First-principles data

With r2SCAN ΔSCF on r2SCAN+rVV10 geometries, we obtain for a surface O atom (bonded to H and 2 Al, and to Hf of the adsorbate; level with the adsorbate-free surface's top heavy atom) beside the adsorbed product of the step O-H* + O-Hf(OH)3* → (O)2Hf(OH)2* + H2O (earlier: HfCl4 binds at O-H and loses Cl as HCl, then H2O replaces the grafted group's Cl with OH, releasing HCl (three times)) on hydroxylated α-Al2O3(0001), with 15.3 bridging OH per nm² (coverage 0.73 per nm²) (remark: its lab check passed, but had no case like this; the product may have lower forms) an EB(O 1s) (adsorbate-free surface E_vac = 0, calibrated to one experimental line) of 536.42 eV, an EB(O 1s) − EB(substrate O 1s) of 2.18 eV, an initial-state contribution to the substrate-referenced oxygen 1s binding-energy shift of 1.55 eV and a relaxation contribution to the O 1s chemical shift with respect to the substrate peak of 0.63 eV. With LAK ΔSCF on r2SCAN geometries, we obtain for an added O atom (bonded to 1 Ta at 2.02 Å and 2 Hf at 2.12 Å; 1.9 Å into the amorphous HfO2 from the electrode's outer plane) at interstitial O (1.9 Å into the amorphous HfO2 from the electrode's outer plane) in a stack of TaN(001)/a-HfO₂/TaN(001) (+4.8 O/nm²) (remark: atoms' shifts narrowly missed their lab check; one small model of the interface; the stack has a lower, rebuilt form; includes a wider rearrangement of the stack; the oxide's binding energies are probably too high) an O 1s CEBE (zero at EF, scale calibrated to one measured line) of 530.04 eV. Calculations on a surface O atom (bonded to Ti, and to Si of the adsorbate; accepting an H bond from O; 0.1 Å above the adsorbate-free surface's top heavy atom) beside the adsorbed product of the step O-H* + SiH(NMe2)3 → O-SiH(NMe2)2* + HNMe2 on anatase TiO₂(001) hydroxylated to 4.7 terminal OH groups/nm² (surface coverage 0.78 nm⁻²) with PBEsol ΔSCF on r2SCAN+rVV10 geometries (remark: its lab check passed, but had no case like this; the real surface's full reconstruction is left out; the product may have lower forms) yield an EB(O 1s) (adsorbate-free surface E_vac = 0, calibrated to one experimental line) of 536.68 eV and an EB(O 1s) − EB(substrate O 1s) of 0.99 eV. With RPBE ΔSCF on r2SCAN+rVV10 geometries, we obtain for an O atom (in OH; bonded to H, and to Ti of the surface) of the adsorbed product of the step H2O → OH* + H* (H2O dissociates at a bond to H) on pristine TiN(100) (surface coverage 0.86 nm⁻²) (remark: its lab check passed, but had no case like this; the product may have lower forms) a binding energy of the O 1s photoemission line (zero at the Fermi level, calibrated using one measured line) of 530.64 eV. Calculations on a surface O atom (bonded to 4 Hf; 2.7 Å below the adsorbate-free surface's top heavy atom) beside reacted XeF2 (split into Xe (on Hf) and 2 × F (on Hf)) on bare monoclinic HfO2(001) (coverage 0.95 per nm²) with r2SCAN ΔSCF on r2SCAN+rVV10 geometries (remark: its lab check passed, but had no case like this; the surface is metastable, as it has a lower form; other products may be lower) yield an EB(O 1s) (adsorbate-free surface E_vac = 0, calibrated to one experimental line) of 536.11 eV, an EB(O 1s) − EB(substrate O 1s) of 0.06 eV, an initial-state contribution to the substrate-referenced oxygen 1s binding-energy shift of 0.06 eV and a relaxation contribution to the O 1s chemical shift with respect to the substrate peak of 0.00 eV. With r2SCAN ΔSCF on r2SCAN+rVV10 geometries, we obtain for an O atom (in O2Ru; bonded to Ru, and to Si of the surface) of reacted RuO4 (split into ORu (on Si) and 3 × O (on Si)) on NH₂- and H-passivated Si(100)-2×1 (one of each per dimer, NH₂ lining one side of the row and H the other) (surface coverage 0.85 nm⁻²) (remark: its lab check passed, but had no case like this; other products may be lower) an EB(O 1s) (adsorbate-free surface E_vac = 0, calibrated to one experimental line) of 533.63 eV. Calculations on an O atom (bonded to H and C, and to Zn of the surface; accepting an H bond from O, donating an H bond to O) of intact adsorbed acetylacetone (enol) on (0001)-oriented wurtzite-phase ZnO, surface-hydroxylated to 5.6 bridging OH groups/nm² (surface coverage 0.92 nm⁻²) with PBEsol ΔSCF on r2SCAN+rVV10 geometries (remark: the slab has an unscreened polarization field; the slab's own field lowers the top's lines by roughly 0.2 eV against the substrate's; at best metastable, as a reacted form is lower; a bond of the surface opens) yield an EB(O 1s) (adsorbate-free surface E_vac = 0, calibrated to one experimental line) of 535.61 eV and an EB(O 1s) − EB(substrate O 1s) of 2.09 eV. Calculations on an O atom (bonded to C and Si; one of 2 alike) of intact adsorbed Si(OMe)4 on clean Cu(111) surface (surface coverage 1.14 nm⁻²) with PBEsol ΔSCF on r2SCAN+rVV10 geometries (remark: its lab check passed, but had no case like this; the hole is probably overscreened in this small cell) yield a binding energy of the O 1s photoemission line (zero at the Fermi level, calibrated using one measured line) of 533.11 eV.